According to CCSD(T) with measured sublimation enthalpies, the reaction Mo(N(CH3)2)4(g) + 2 CH3CH2I(g) → Mo(s) + HN(CH3)2(g) + 2 CH2CHI(g) + 2 C2H6(g) + 2 CH2NH(g) + NH3(g) has a heat of reaction at 298 K (ΔH) of 0.96 eV.

According to PBE0-D3(BJ)//ωB97X-D3(BJ), the gas-phase dissociative ionization e⁻ + LaEt2(OH) → LaEt(OH) + C2H5⁺ + 2 e⁻ (remark: not checked against measurements) has a minimum energy thermochemically required for the reaction at 0 K of 10.60 eV.